Calculated properties

PtRuYSi₂ [I-4m2, tetragonal] by DFT (r2SCAN) -> colour CIELAB (L*) 77, colour CIELAB (a*) -3, colour CIELAB (b*) 14, colour CIELAB (C*) 14
Sn₄Mg₃ [R-3m, rhombohedral] by DFT (r2SCAN) -> colour CIELAB (L*) 93, colour CIELAB (a*) -3, colour CIELAB (b*) 22, colour CIELAB (C*) 23
ZnRuMnV [F-43m, cubic] by DFT (r2SCAN) -> colour CIELAB (L*) 77, colour CIELAB (a*) 1, colour CIELAB (b*) -2, colour CIELAB (C*) 3
Au₂Cu₃Pd₄ [C2/m, monoclinic] by DFT (r2SCAN) -> colour CIELAB (L*) 82, colour CIELAB (a*) 1, colour CIELAB (b*) 6, colour CIELAB (C*) 6